gas-phase reaction Zr(NMe2)3(O2CH) → ZrH(NMe2)3 + CO2; transition-state theory on ωB97M(2)//PBE0-D3(BJ) (remark: not checked against measurements; the saddle lies below the separated products); log10 of the high-pressure-limit unimolecular rate constant k∞ in s⁻¹ at 200 °C -7.0; log10 of the high-pressure-limit unimolecular rate constant k∞ in s⁻¹ at 300 °C -3.5; log10 of the high-pressure-limit unimolecular rate constant k∞ in s⁻¹ at 400 °C -0.9
gas-phase reaction Hf(nPr)(NMe2)3 → HfH(NMe2)3 + propene; transition-state theory on CCSD(T)//PBE0-D3(BJ) (remark: not checked against measurements); log10 of the high-pressure-limit unimolecular rate constant k∞ in s⁻¹ at 200 °C -2.6; log10 of the high-pressure-limit unimolecular rate constant k∞ in s⁻¹ at 300 °C 0.2; log10 of the high-pressure-limit unimolecular rate constant k∞ in s⁻¹ at 400 °C 2.1